| crystal | symmetry | theory | result |
|---|---|---|---|
| Ba6TeSe2S3 | C2/m | r²SCAN+rVV10 | electron density of states mass 1.0 m_e; effective density of conduction states at 300 K 2.6e+19 per cm³; distance to the next conduction band 0.49 eV; hole mass 0.77 m_e; hole density of states mass 1.1 m_e; effective density of valence states at 300 K 3.1e+19 per cm³ |
| Ca2AuN | R3m, #160 | r2SCAN | distance to the next valence band 0.00 eV |
| Na3BaSr2Sb3 | Amm2, #38 | r²SCAN+rVV10 | field gradient Vzz (Ba) 9.23 ×10²¹ V/m²; field gradient's asymmetry (Ba) 0.15; quadrupole coupling size (Ba) 52.6 MHz; highest NQR line (Ba) 26.4 MHz; field gradient Vzz (Sr) 4.69 ×10²¹ V/m²; field gradient's asymmetry (Sr) 0.05 |
| Ba2InAsSe5 | Cmc21 | r²SCAN + spin-orbit coupling | valence spin splitting 50 meV; conduction spin splitting 7 meV; conduction spin splitting coefficient α 0.36 eV Å |
| Bi2MgSe4 | Fd-3m, #227 | r²SCAN+rVV10 shifted to the HSE06 gap | direct absorption at 589 nm 0.00 per μm; efficiency of an ideal solar cell 0.5 μm thick by direct absorption 9.9 % |
| PdCrF6 | P-1, #2 | r²SCAN+U shifted to the HSE06 gap | refractive index at 589 nm (nearly perpendicular to the ac plane) 2.04; refractive index at 589 nm (at 30° from a) 2.24; refractive index at 589 nm (at 31° from c) 2.44 |
| LaMg2PtAu | I4mm, #107 | r2SCAN | resistivity times mean free path along worst axis 12.9 ×10⁻¹⁶ Ω m² |
| protactinium pentoxide | C2/c, #15 | r2SCAN | electron density of states mass 9.1 m_e; effective density of conduction states at 300 K 6.9e+20 per cm³; distance to the next conduction band 0.00 eV; hole mass 0.83 m_e; hole density of states mass 1.1 m_e; effective density of valence states at 300 K 2.8e+19 per cm³ |